Computed values

## InGaZnO4 (amorphous, quench rate = 3 K/ps), O atom (neighbours Ga at 1.82 Å (which has 3 O), Zn at 1.89 Å (4 O), In at 2.18 Å (6 O); 3.0 Å from the defect) at an O vacancy holding one H (charge 0; as H on metal; the missing O was bonded to 1 In, 1 Ga and 2 Zn; nearest metals Ga at 1.8 Å, Zn at 2.1 Å, In at 2.4 Å, Zn at 2.5 Å and Ga at 3.5 Å)
r²SCAN results
remark: a learned potential made the glass; it may ionize in a larger cell; this form is never the stable one in HSE06
net s spin on the atom (in its PAW sphere): 0.005 electrons
net p spin on the atom (in its PAW sphere): 0.060 electrons

## amorphous mixed oxide of indium, gallium and zinc in the atomic proportions 1:3:6, Ga atom (neighbours O at 1.85, 1.91 and 1.92 Å; nearest metal Ga at 3.11 Å; 1.71 Å from the defect) with the most spin in its sphere at an O vacancy (charge +1; the missing O was bonded to 1 In, 2 Ga and 1 Zn; nearest metals Ga at 1.7 Å, Zn at 2.2 Å, In at 2.6 Å, Ga at 2.8 Å and Ga at 3.1 Å)
r²SCAN results
remark: a learned potential made the glass; this form is never the stable one in HSE06
net s spin on the atom (in its PAW sphere): 0.117 electrons
net p spin on the atom (in its PAW sphere): 0.093 electrons
net d spin on the atom (in its PAW sphere): 0.006 electrons